Computed values

amorphous SiO2 with 4.1 OH/nm², reaction O-H* + HfCl4 → O-HfCl3* + HCl at a full inhibitor layer of bis(dimethylamino)dimethylsilane (bound by SiMe2(NMe2)2 + H* → SiC4H12N* + C2H7N; 2.1 per nm²), slab cell with a surface area of 1.45 nm²
functional: rev-vdW-DF2//r2SCAN+rVV10
remark: not checked against measurements; one patch of a glass that a learned potential made; the slab has a lower form
energy change of reaction from isolated reactants to adsorbed products: -0.54 eV
energy of the separated products relative to the separated reactants: -0.17 eV